Calculated properties

Crystal  Space group  System  Theory  Theoretical bandgap energy [eV]
Ni2In3  P-3m1  (0001) surface, 15.7 Å film  AM05  0.00
GST124  R-3m, #166  (10-11) surface, 11.0 Å slab  PW91  0.00
Sn2S3Se  Pmn21, #31  free-standing 2D crystal, 1-layer  DFT-LDA  0.97
rock salt magnesium sulfide  -  -  PBE+D3(BJ)  2.85